First-principles data

CaLaGe₃ in Cmcm, No. 63 by r2SCAN meta-GGA → bulk modulus B 61 GPa
La₃HfBi₅ in P6₃/mcm, No. 193 by r2SCAN meta-GGA → bulk modulus B 57 GPa